r2SCAN on r2SCAN+rVV10 geometries gives 2H-MoSe2 (P63/mmc) with a substitutional Cl_Se density of 6.7×10²⁰ cm⁻³ (2.08% of the Se sublattice) (3D bulk layered phase, charge-neutral ordered dopants, undoped r2SCAN+rVV10 cell, 3m dopant site, no spin-orbit) (remark: not checked against measurements; another form is close in energy, and other methods may prefer it) a change in VBM energy due to doping, with the host atom cores as reference of -0.022 eV, a retained spectral weight at the valence band maximum (VBM) of 99 %, a percentage contribution of chlorine to the valence band maximum (VBM) of 0.2 % and a VB edge exchange splitting (minority spin minus majority spin) of 0.021 eV.
TASK on r2SCAN geometries predicts that In-site-doped In2O3 (Ia-3) with [Lu]/([Lu] + [In]) = 1.56% (4.8×10²⁰ cm⁻³) (periodic neutral impurity centers of point group 2, first coordination shell of 6 O, pristine r2SCAN lattice vectors, non-SOC calculation) (remark: not checked against measurements; another form is close in energy, and other methods may prefer it) has a change in VBM energy due to doping, with the host atom cores as reference of -0.006 eV, a retained spectral weight at the valence band maximum (VBM) of 98 %, a percentage contribution of lutetium to the valence band maximum (VBM) of 0.1 %, a ΔE_CBM (doped minus undoped, host cores aligned) of 0.042 eV, a spectral weight PKm(k) of the conduction band edge state of 99 % and a Lu contribution to the conduction band minimum of 0.4 %.
TASK on r2SCAN geometries predicts that Mg-doped BP (F-43m, 3.12% of B sites substituted, 1.3×10²¹ cm⁻³) (periodic neutral impurities, r2SCAN lattice of the undoped host, spin-orbit coupling neglected) (remark: not checked against measurements) has a change in VBM energy due to doping, with the host atom cores as reference of 0.332 eV, a retained spectral weight at the valence band maximum (VBM) of 74 %, a percentage contribution of magnesium to the valence band maximum (VBM) of 1.9 %, a ΔE_CBM (doped minus undoped, host cores aligned) of 0.108 eV, a spectral weight PKm(k) of the conduction band edge state of 93 % and a Mg contribution to the conduction band minimum of 0.7 %.
TASK on r2SCAN geometries predicts that GaAs (space group F-43m) doped with 3.4×10²⁰ cm⁻³ Sb occupying 1.56% of the As sublattice (periodic neutral impurities, r2SCAN lattice of the undoped host, spin-orbit coupling neglected) (remark: not checked against measurements) has a change in VBM energy due to doping, with the host atom cores as reference of 0.027 eV, a retained spectral weight at the valence band maximum (VBM) of 98 %, a percentage contribution of antimony to the valence band maximum (VBM) of 3.5 %, a ΔE_CBM (doped minus undoped, host cores aligned) of 0.014 eV, a spectral weight PKm(k) of the conduction band edge state of 97 % and a Sb contribution to the conduction band minimum of 0.3 %.
LAK on r2SCAN geometries predicts that wurtzite-phase CdS (P6_3mc) with an Al concentration of 2.8×10²⁰ cm⁻³ (1.39% of the Cd sites) (without spin-orbit coupling, r2SCAN+rVV10 cell size and shape kept as before doping, periodically spaced neutral dopants) (remark: not checked against measurements) has a change in VBM energy due to doping, with the host atom cores as reference of -0.027 eV, a retained spectral weight at the valence band maximum (VBM) of 97 %, a percentage contribution of aluminum to the valence band maximum (VBM) of 0.0 %, a ΔE_CBM (doped minus undoped, host cores aligned) of -0.030 eV, a spectral weight PKm(k) of the conduction band edge state of 99 % and an Al contribution to the conduction band minimum of 0.6 %.
TASK on r2SCAN geometries gives GaP (space group F-43m) doped with 3.9×10²⁰ cm⁻³ Te occupying 1.56% of the P sublattice (periodic neutral impurities, r2SCAN lattice of the undoped host, spin-orbit coupling neglected) (remark: not checked against measurements) a change in VBM energy due to doping, with the host atom cores as reference of -0.014 eV, a retained spectral weight at the valence band maximum (VBM) of 99 %, a percentage contribution of tellurium to the valence band maximum (VBM) of 1.4 %, a ΔE_CBM (doped minus undoped, host cores aligned) of -0.048 eV, a spectral weight PKm(k) of the conduction band edge state of 97 % and a Te contribution to the conduction band minimum of 1.5 %.
HSE06 on r2SCAN+rVV10 geometries predicts that 2H-MoSe2 (P63/mmc) with F on 6.25% of the Se sites (2.0×10²¹ cm⁻³) (bulk layered crystal, periodic array of neutral dopants, at the undoped r2SCAN+rVV10 lattice, site symmetry m, no spin-orbit coupling) (remark: not checked against measurements; another form is close in energy, and other methods may prefer it) has a change in VBM energy due to doping, with the host atom cores as reference of -0.050 eV, a retained spectral weight at the valence band maximum (VBM) of 94 %, a percentage contribution of fluorine to the valence band maximum (VBM) of 0.5 % and a VB edge exchange splitting (minority spin minus majority spin) of 0.051 eV.
r²SCAN gives Si3Ge (P-4m2) with Te on 0.694% of the Si sites (2.5×10²⁰ cm⁻³) (ordered alloy, periodic array of neutral dopants, site beside 2 Si and 2 Ge, at the undoped r2SCAN lattice, site symmetry mm2, no spin-orbit coupling) (remark: not checked against measurements; another form is close in energy, and other methods may prefer it; its carriers are neither clearly free nor bound) a change in VBM energy due to doping, with the host atom cores as reference of -0.024 eV, a retained spectral weight at the valence band maximum (VBM) of 98 %, a percentage contribution of tellurium to the valence band maximum (VBM) of 0.6 %, a ΔE_CBM (doped minus undoped, host cores aligned) of -0.043 eV, a spectral weight PKm(k) of the conduction band edge state of 98 % and a Te contribution to the conduction band minimum of 1.8 %.
HSE06 on r2SCAN geometries gives tin-doped diamond (Fd-3m, 1.56% of C sites substituted, 2.8×10²¹ cm⁻³) (periodic neutral impurities, r2SCAN lattice of the undoped host, spin-orbit coupling neglected) (remark: not checked against measurements) a change in VBM energy due to doping, with the host atom cores as reference of 0.536 eV, a retained spectral weight at the valence band maximum (VBM) of 65 %, a percentage contribution of tin to the valence band maximum (VBM) of 14 %, a ΔE_CBM (doped minus undoped, host cores aligned) of -0.041 eV, a spectral weight PKm(k) of the conduction band edge state of 92 % and a Sn contribution to the conduction band minimum of 4.5 %.
TASK on r2SCAN+rVV10 geometries predicts that HfS2 (P-3m1) with 4.17% of the Hf sites occupied by Re (6.2×10²⁰ cm⁻³) (bulk layered structure, periodically repeated neutral impurities, r2SCAN+rVV10 lattice of the pure host, spin-orbit coupling not included) (remark: not checked against measurements) has a change in VBM energy due to doping, with the host atom cores as reference of 0.002 eV, a retained spectral weight at the valence band maximum (VBM) of 92 %, a percentage contribution of rhenium to the valence band maximum (VBM) of 1.8 %, a VB edge exchange splitting (minority spin minus majority spin) of 0.005 eV, a ΔE_CBM (doped minus undoped, host cores aligned) of -0.040 eV and a spectral weight PKm(k) of the conduction band edge state of 69 %.
LAK on r2SCAN geometries predicts that tellurium-doped diamond (Fd-3m, 1.56% of C sites substituted, 2.8×10²¹ cm⁻³) (periodic doping, neutral charge state, lattice vectors held at pristine r2SCAN values, 3m symmetry at the dopant, SOC off) (remark: not checked against measurements; another form is close in energy, and other methods may prefer it) has a change in VBM energy due to doping, with the host atom cores as reference of 0.120 eV, a retained spectral weight at the valence band maximum (VBM) of 89 % and a percentage contribution of tellurium to the valence band maximum (VBM) of 6.2 %.
HSE06 on r2SCAN geometries predicts that CdTe (space group F-43m) doped with 9.0×10²⁰ cm⁻³ Cl occupying 6.25% of the Te sublattice (without spin-orbit coupling, r2SCAN+rVV10 cell size and shape kept as before doping, periodically spaced neutral dopants) (remark: not checked against measurements) has a change in VBM energy due to doping, with the host atom cores as reference of -0.123 eV, a retained spectral weight at the valence band maximum (VBM) of 91 %, a percentage contribution of chlorine to the valence band maximum (VBM) of 0.7 %, a ΔE_CBM (doped minus undoped, host cores aligned) of -0.304 eV, a spectral weight PKm(k) of the conduction band edge state of 93 % and a Cl contribution to the conduction band minimum of 2.3 %.
TASK on r2SCAN geometries predicts that Ge:Zn (Fd-3m, [Zn] = 3.4×10²⁰ cm⁻³, 0.781% of Ge sites) (periodic neutral impurities, r2SCAN lattice of the undoped host, spin-orbit coupling neglected, conduction band minimum taken at the L point) (remark: not checked against measurements) has a change in VBM energy due to doping, with the host atom cores as reference of 0.141 eV, a retained spectral weight at the valence band maximum (VBM) of 89 %, a percentage contribution of zinc to the valence band maximum (VBM) of 3.1 %, a ΔE_CBM (doped minus undoped, host cores aligned) of 0.044 eV, a spectral weight PKm(k) of the conduction band edge state of 97 % and a Zn contribution to the conduction band minimum of 0.2 %.
TASK on r2SCAN geometries gives cubic SrTiO3 (Pm-3m) with Si/(Si+Ti) = 6.25% (1.0×10²¹ cm⁻³) (periodic neutral impurities, r2SCAN lattice of the undoped host, spin-orbit coupling neglected) (remark: not checked against measurements) a change in VBM energy due to doping, with the host atom cores as reference of 0.058 eV, a retained spectral weight at the valence band maximum (VBM) of 98 %, a percentage contribution of silicon to the valence band maximum (VBM) of 0.0 %, a ΔE_CBM (doped minus undoped, host cores aligned) of 0.016 eV, a spectral weight PKm(k) of the conduction band edge state of 85 % and a Si contribution to the conduction band minimum of 0.0 %.
HSE06 on r2SCAN geometries predicts that AlN (P63mc) with O on 1.39% of the N sites (6.7×10²⁰ cm⁻³) (periodic array of neutral dopants, at the undoped r2SCAN lattice, no spin-orbit coupling) (remark: not checked against measurements; its carriers are neither clearly free nor bound) has a change in VBM energy due to doping, with the host atom cores as reference of -0.029 eV, a retained spectral weight at the valence band maximum (VBM) of 98 %, a percentage contribution of oxygen to the valence band maximum (VBM) of 0.2 %, a ΔE_CBM (doped minus undoped, host cores aligned) of -0.244 eV, a spectral weight PKm(k) of the conduction band edge state of 87 % and an O contribution to the conduction band minimum of 4.2 %.
r²SCAN gives cubic SrTiO3 (Pm-3m) with Hf/(Hf+Ti) = 12.5% (2.1×10²¹ cm⁻³) (periodic neutral impurities, r2SCAN lattice of the undoped host, spin-orbit coupling neglected) (remark: not checked against measurements; forms that distort the whole host were lower) a change in VBM energy due to doping, with the host atom cores as reference of -0.049 eV, a retained spectral weight at the valence band maximum (VBM) of 100 %, a percentage contribution of hafnium to the valence band maximum (VBM) of 0.0 %, a ΔE_CBM (doped minus undoped, host cores aligned) of 0.053 eV, a spectral weight PKm(k) of the conduction band edge state of 72 % and a Hf contribution to the conduction band minimum of 0.5 %.
LAK on r2SCAN+rVV10 geometries predicts that 2H-WS2 (P63/mmc) with N on 1% of the S sites (3.7×10²⁰ cm⁻³) (bulk layered crystal, periodic array of neutral dopants, at the undoped r2SCAN+rVV10 lattice, no spin-orbit coupling) (remark: not checked against measurements) has a change in VBM energy due to doping, with the host atom cores as reference of 0.105 eV, a retained spectral weight at the valence band maximum (VBM) of 87 %, a percentage contribution of nitrogen to the valence band maximum (VBM) of 3.5 %, a ΔE_CBM (doped minus undoped, host cores aligned) of 0.030 eV, a spectral weight PKm(k) of the conduction band edge state of 97 % and a N contribution to the conduction band minimum of 0.1 %.
r2SCAN on r2SCAN+rVV10 geometries gives 2H-MoS2 (P63/mmc) with a substitutional Br_S density of 5.8×10²⁰ cm⁻³ (1.56% of the S sublattice) (bulk, supercell with neutral dopants, fixed undoped r2SCAN+rVV10 lattice, Wyckoff site symmetry m, spin-orbit coupling omitted) (remark: not checked against measurements; another form is close in energy, and other methods may prefer it) a change in VBM energy due to doping, with the host atom cores as reference of -0.011 eV, a retained spectral weight at the valence band maximum (VBM) of 99 %, a percentage contribution of bromine to the valence band maximum (VBM) of 0.2 %, a VB edge exchange splitting (minority spin minus majority spin) of 0.018 eV, a ΔE_CBM (doped minus undoped, host cores aligned) of -0.024 eV and a spectral weight PKm(k) of the conduction band edge state of 76 %.
TASK on r2SCAN geometries predicts that heavily arsenic-doped β-Ga2O3 (C2/m) with dopants occupying 8.33% of the gallium sites (3.2×10²¹ atoms/cm³) (neutral dopants periodically arranged on Cs sites with 6-fold oxygen coordination, undoped lattice constants from r2SCAN, SOC omitted) (remark: not checked against measurements) has a change in VBM energy due to doping, with the host atom cores as reference of -0.100 eV, a retained spectral weight at the valence band maximum (VBM) of 92 % and a percentage contribution of arsenic to the valence band maximum (VBM) of 0.1 %.
TASK on r2SCAN+rVV10 geometries gives 2H-MoS2 (P63/mmc) with a substitutional F_S density of 7.7×10²⁰ cm⁻³ (2.08% of the S sublattice) (bulk, supercell with neutral dopants, fixed undoped r2SCAN+rVV10 lattice, Wyckoff site symmetry m, spin-orbit coupling omitted) (remark: not checked against measurements; another form is close in energy, and other methods may prefer it) a change in VBM energy due to doping, with the host atom cores as reference of -0.014 eV, a retained spectral weight at the valence band maximum (VBM) of 97 %, a percentage contribution of fluorine to the valence band maximum (VBM) of 0.2 %, a VB edge exchange splitting (minority spin minus majority spin) of 0.021 eV, a ΔE_CBM (doped minus undoped, host cores aligned) of 0.006 eV and a spectral weight PKm(k) of the conduction band edge state of 82 %.
LAK on r2SCAN geometries predicts that Si-doped Zn2SnO4 (P4122), 12.5% Si_Sn, 1.5×10²¹ cm⁻³ (periodic neutral impurities, r2SCAN lattice of the undoped host, spin-orbit coupling neglected) (remark: not checked against measurements) has a change in VBM energy due to doping, with the host atom cores as reference of 0.030 eV, a retained spectral weight at the valence band maximum (VBM) of 95 %, a percentage contribution of silicon to the valence band maximum (VBM) of 0.0 %, a ΔE_CBM (doped minus undoped, host cores aligned) of 0.016 eV, a spectral weight PKm(k) of the conduction band edge state of 99 % and a Si contribution to the conduction band minimum of 1.3 %.
TASK on r2SCAN geometries gives Zn2SnO4 (P4122) with H on 1.56% of the O sites (7.7×10²⁰ cm⁻³) (periodic array of neutral dopants, site beside 3 Zn and 1 Sn, at the undoped r2SCAN lattice, site symmetry 1, no spin-orbit coupling) (remark: not checked against measurements) a change in VBM energy due to doping, with the host atom cores as reference of -0.020 eV, a retained spectral weight at the valence band maximum (VBM) of 94 %, a percentage contribution of hydrogen to the valence band maximum (VBM) of 0.0 %, a ΔE_CBM (doped minus undoped, host cores aligned) of 0.071 eV, a spectral weight PKm(k) of the conduction band edge state of 97 % and a H contribution to the conduction band minimum of 1.1 %.
r²SCAN predicts that AlAs (space group F-43m) doped with 3.4×10²⁰ cm⁻³ Mg occupying 1.56% of the Al sublattice (periodic neutral impurities, r2SCAN lattice of the undoped host, spin-orbit coupling neglected) (remark: not checked against measurements) has a change in VBM energy due to doping, with the host atom cores as reference of 0.056 eV, a retained spectral weight at the valence band maximum (VBM) of 90 %, a percentage contribution of magnesium to the valence band maximum (VBM) of 0.7 %, a ΔE_CBM (doped minus undoped, host cores aligned) of 0.025 eV, a spectral weight PKm(k) of the conduction band edge state of 99 % and a Mg contribution to the conduction band minimum of 0.2 %.
HSE06 on r2SCAN geometries predicts that Si3Ge (P-4m2) with Pb on 4.17% of the Si sites (1.5×10²¹ cm⁻³) (ordered alloy, periodic array of neutral dopants, site beside 2 Si and 2 Ge, at the undoped r2SCAN lattice, site symmetry mm2, no spin-orbit coupling) (remark: not checked against measurements; another form is close in energy, and other methods may prefer it) has a change in VBM energy due to doping, with the host atom cores as reference of 0.114 eV, a retained spectral weight at the valence band maximum (VBM) of 92 %, a percentage contribution of lead to the valence band maximum (VBM) of 7.7 %, a ΔE_CBM (doped minus undoped, host cores aligned) of 0.007 eV, a spectral weight PKm(k) of the conduction band edge state of 97 % and a Pb contribution to the conduction band minimum of 2.1 %.
r²SCAN gives Al_Cd-doped wurtzite CdS (P63mc, 6.25% of Cd sites, 1.2×10²¹ cm⁻³) (without spin-orbit coupling, r2SCAN+rVV10 cell size and shape kept as before doping, periodically spaced neutral dopants) (remark: not checked against measurements) a change in VBM energy due to doping, with the host atom cores as reference of -0.062 eV, a retained spectral weight at the valence band maximum (VBM) of 80 %, a percentage contribution of aluminum to the valence band maximum (VBM) of 0.1 %, a ΔE_CBM (doped minus undoped, host cores aligned) of -0.147 eV, a spectral weight PKm(k) of the conduction band edge state of 97 % and an Al contribution to the conduction band minimum of 3.3 %.
TASK on r2SCAN geometries predicts that Sn-doped BAs (F-43m, 3.12% of B sites substituted, 1.1×10²¹ cm⁻³) (periodic neutral impurities, r2SCAN lattice of the undoped host, spin-orbit coupling neglected) (remark: not checked against measurements) has a change in VBM energy due to doping, with the host atom cores as reference of 0.007 eV, a retained spectral weight at the valence band maximum (VBM) of 96 %, a percentage contribution of tin to the valence band maximum (VBM) of 2.9 %, a ΔE_CBM (doped minus undoped, host cores aligned) of -0.125 eV, a spectral weight PKm(k) of the conduction band edge state of 96 % and a Sn contribution to the conduction band minimum of 4.9 %.